Calculated properties

Q: What does PBE give for Cu substituting for Mg in MgHf2N3I (P4/mmm) (1 in 4)?
A: The lattice constant a is 3.163 Å, the lattice constant c is 10.72 Å, the ⟨dNN⟩ (dopant site, 6-fold coordination) is 2.314 Å and the relative variation of the volume per atom is 0.606 %.

Q: What does PBEsol give for P at the C position (site 1 of 3) in Al₂C₃NbTi₄ (R3m, no. 160) (1/12 substitution)?
A: The DOS within ~0.4 eV of EF is 0.375 states/eV per atom.